Calculations on Sn on Si's site next to interstitial Na in α-quartz SiO2 in P3221 (charge 0, spin 1/2, about C1 symmetry, nucleus: Na with 6 O at 2.19 to 2.42 Å, part of the defect, 2.89 Å from the atom with the most spin) with r²SCAN on HSE06 geometries yield a sodium-23 electric quadrupole coupling constant eQV_zz/h of -3.63 MHz and an integrated spin magnetization in the atom's Voronoi volume of 0.001 electrons.